clean (111) facet of Ir, (cyclopentadienyl)tris(dimethylamido)hafnium adsorbed, lateral cell area: 1.02 nm² / r2SCAN+rVV10 (remark: crowded by its periodic images; the adsorbed molecule has a nearly broken bond) / Δμz of the cell on adsorption, with z along the outward normal and positive meaning positive end outward: 1.14 e Å / work function change upon adsorption: -2.04 eV / adsorption-energy ZPE correction: 0.04 eV / harmonic-limit adsorption entropy at 250 °C, 1 bar: -282 J/(mol K)
a-Al2O3 (7.2 OH/nm²), H2 adsorbed on a full inhibitor layer of 1-octanethiol (bound by OctSH + OH* → C8H17S* + H2O; 4.5 per nm²), 1.11 nm² surface unit cell, gas-phase pressure of 10 Pa / transition-state theory on optB88-vdW//r2SCAN+rVV10 (remark: r2SCAN+rVV10 missed its lab check on layers' densities and losses; one patch of a glass that a learned potential made; the slab has a lower form) / base-10 logarithm of the equilibrium fractional coverage of the intact adsorbate at 250 °C, without reactions: -8.9
bare TaN(100) (cubic, distorted), reaction Hf(NMe2)4 → Hf(NMe2)3* + NMe2* (Hf(NMe2)4 = tetrakis(dimethylamido)hafnium) at a full inhibitor layer of ethanol (bound by EtOH → C2H5O* + ½ H2; 7.8 per nm²), less one molecule per cell,, 1.54 nm² surface unit cell, gas-phase pressure of 10 Pa / transition-state theory on optB88-vdW//r2SCAN+rVV10 (remark: not checked against measurements; a structure isn't fully relaxed; from a constrained structure, not a true saddle; its electronic state is in doubt; the ideal slab's distortion is peculiar to this cell; the inhibitors move aside, over an unknown barrier; with estimated vibrations) / decadic logarithm of the rate coefficient in s⁻¹ for reaction out of the adsorbed state at 250 °C: -30.2
amorphous MoO3 with 4.1 OH/nm² (model of the native oxide on Mo), bis(ethylcyclopentadienyl)ruthenium adsorbed on a full inhibitor layer of acetic acid (bound by AcOH + OH* → C2H3O2* + H2O; 4.1 per nm²), 1.46 nm² surface unit cell, gas-phase pressure of 10 Pa / transition-state theory on HSE06-D3(BJ)//r2SCAN+rVV10 (remark: not checked against measurements; a structure isn't fully relaxed; its electronic state is in doubt; one patch of a glass that a learned potential made; the reference layer relaxed to a lower form; with estimated vibrations) / base-10 logarithm of the equilibrium fractional coverage of the intact adsorbate at 250 °C, without reactions: -8.0
disordered RuO2 layer on Ru(0001), with 3.8 OH per nm² (a model of ruthenium's native oxide), MoCl5 adsorbed on a full inhibitor layer of aniline (bound by aniline + OH* → C6H6N* + H2O; 3.8 per nm²), less one molecule per cell,, 1.57 nm² surface unit cell, gas-phase pressure of 10 Pa / transition-state theory on rev-vdW-DF2//r2SCAN+rVV10 (remark: not checked against measurements; its electronic state is in doubt; one patch of a glass that a learned potential made; with estimated vibrations) / base-10 logarithm of the equilibrium fractional coverage of the intact adsorbate at 400 °C, without reactions: -7.1
Ru(0001), with a quarter layer of O in hcp hollows (2×2), reaction Ru(EtCp)2 → C14H17Ru* + H* (by C-H scission, on the surface's metal atoms; Ru(EtCp)2 = bis(ethylcyclopentadienyl)ruthenium) at a full inhibitor layer of butanethiol (bound by BuSH → C4H9S* + ½ H2; 5.7 per nm²), 1.76 nm² cell, gas at 10 Pa / transition-state theory on optB88-vdW//r2SCAN+rVV10 (remark: not checked against measurements; from a constrained structure, not a true saddle; the final products' energy is unknown; with estimated vibrations) / lg(r_net / s⁻¹) per site, competing pathways excluded, T = 150 °C: -63.8 / lg(r_net / s⁻¹) per site, competing pathways excluded, T = 250 °C: -51.7 / lg(r_net / s⁻¹) per site, competing pathways excluded, T = 350 °C: -43.4
bare Cu(111), reaction C12H28NSi* + H2 → SiMe2(nOct)(NMe2) + H* at a full inhibitor layer of (dimethylamino)dimethyl(octyl)silane (bound by SiMe2(nOct)(NMe2) → SiC12H28N* + ½ H2; 1.3 per nm²), 1.48 nm² cell, gas at 10 Pa / transition-state theory on optB88-vdW//r2SCAN+rVV10 (remark: r2SCAN+rVV10 missed its lab check on layers' densities and losses; crowded by its periodic images) / lg(r_net / s⁻¹) per site, competing pathways excluded, T = 150 °C: -4.6 / lg(r_net / s⁻¹) per site, competing pathways excluded, T = 250 °C: -3.1 / lg(r_net / s⁻¹) per site, competing pathways excluded, T = 350 °C: -2.1 / lg(r_net / s⁻¹) per site, competing pathways excluded, T = 450 °C: -1.4
a-HfO2 (6.7 OH/nm²), reaction [C2H5O]* + Hf(MeCp)2Me(OMe) → Me* + [C2H5O]Hf(MeCp)2(OMe) (Hf(MeCp)2Me(OMe) = methoxo(methyl)bis(methylcyclopentadienyl)hafnium) at a full inhibitor layer of ethanol (bound by EtOH + OH* → C2H5O* + H2O; 5.9 per nm²), 1.19 nm² surface unit cell, gas-phase pressure of 10 Pa / transition-state theory on optB88-vdW//r2SCAN+rVV10 (remark: not checked against measurements; a higher saddle may lie on the way; one patch of a glass that a learned potential made; with estimated vibrations) / decadic logarithm of the rate coefficient in s⁻¹ for reaction out of the adsorbed state at 250 °C: -23.9
wurtzite-structure (B4) CoO(0001) with 5.7 bridging OH per nm², standing in for the native oxide of cobalt, reaction Mo(PhEt)2 → Mo(PhEt)* + PhEt (Mo(PhEt)2 = bis(ethylbenzene)molybdenum), 1.40 nm² surface unit cell, gas-phase pressure of 10 Pa / transition-state theory on optB88-vdW//r2SCAN+rVV10 (remark: r2SCAN+rVV10 missed its lab check on sticking probabilities; a lower path may exist; this method nearly closes the oxide's gap) / lg(r_net / s⁻¹) per site, competing pathways excluded, T = 150 °C: 3.6 / lg(r_net / s⁻¹) per site, competing pathways excluded, T = 250 °C: 2.7 / lg(r_net / s⁻¹) per site, competing pathways excluded, T = 350 °C: 2.1 / lg(r_net / s⁻¹) per site, competing pathways excluded, T = 450 °C: 1.7
amorphous WO3 with 4.1 OH per nm² (a model of tungsten's native oxide), reaction O-H* + MoO2Cl2 → O-MoO2Cl* + HCl at a full inhibitor layer of butylphosphonic acid (bound by BuPO3H2 + OH* → PC4H10O3* + H2O; 1.4 per nm²), 1.46 nm² cell / ωB97M-V//r2SCAN+rVV10 (remark: not checked against measurements; one patch of a glass that a learned potential made) / energy change of reaction from isolated reactants to adsorbed products: -0.33 eV / reaction energy between isolated reactants and isolated products: 0.08 eV
TiN (100), bare, GaCl3 adsorbed on a full inhibitor layer of aniline (bound by aniline → C6H6N* + ½ H2; 4.5 per nm²), less one molecule per cell,, lateral cell area: 1.78 nm² / rev-vdW-DF2//r2SCAN+rVV10 (remark: not checked against measurements) / adsorption energy for molecular (undissociated) adsorption, negative if favourable: -1.53 eV
clean (110) facet of W, reaction Mo(cht)(CO)3 → C10H7MoO3* + H* (by C-H scission; Mo(cht)(CO)3 = tricarbonyl(cycloheptatriene)molybdenum) at a full inhibitor layer of pyridine (bound by pyridine → C5H4N* + ½ H2; 4.7 per nm²), lateral cell area: 1.48 nm² / rev-vdW-DF2//r2SCAN+rVV10 (remark: not checked against measurements; the inhibitors move aside, over an unknown barrier; the reference layer relaxed to a lower form) / ETS relative to the separated reactants: 2.55 eV / surface reaction barrier starting from the adsorbed state: 3.09 eV / ETS(inhibited) − ETS(uninhibited), each at its best site: 7.80 eV
clean (111) facet of Pt, reaction C6H9* + H2O → hexyne + OH* at a full inhibitor layer of 3-hexyne (bound by hexyne → C6H9* + ½ H2; 3.0 per nm²), 1.67 nm² surface unit cell, gas-phase pressure of 10 Pa / transition-state theory on r2SCAN+rVV10 (remark: this method missed its lab check on layers' densities and losses; the loss may only thin the layer) / lg(r_net / s⁻¹) per site, competing pathways excluded, T = 150 °C: -21.6 / lg(r_net / s⁻¹) per site, competing pathways excluded, T = 250 °C: -15.6 / lg(r_net / s⁻¹) per site, competing pathways excluded, T = 350 °C: -11.6 / lg(r_net / s⁻¹) per site, competing pathways excluded, T = 450 °C: -9.0
β-Si3N4(0001) with 6.0 Si-H and 6.0 NH per nm², reaction Si-H* + RuCp2 → Si-Ru(C5H5)* + CpH (RuCp2 = bis(cyclopentadienyl)ruthenium), 1.50 nm² cell / HSE06-D3(BJ)//r2SCAN+rVV10 (remark: r2SCAN+rVV10 missed its lab check on barriers; a lower path may exist) / surface reaction barrier starting from the adsorbed state: 2.76 eV / ETS relative to the separated reactants: 1.99 eV
H-passivated Ge(100)-2×1 with each dimer atom bonded to one H, reaction PH2(tBu) → PH2* + tBu* (PH2(tBu) = (tert-butyl)phosphine), lateral cell area: 1.28 nm² / r2SCAN+rVV10 (remark: this method missed its lab check on barriers; a higher saddle may lie on the way; a lower path may exist) / surface reaction barrier starting from the adsorbed state: 3.21 eV / ETS relative to the separated reactants: 2.86 eV
buckled-dimer p(2×2) phase of the clean Si0.5Ge0.5 (100) face, reaction Si3H8 → SiH(SiH3)2* + H*, lateral cell area: 1.22 nm² / rev-vdW-DF2//r2SCAN+rVV10 (remark: not checked against measurements; one random arrangement of the alloy) / energy change of reaction from isolated reactants to adsorbed products: -2.10 eV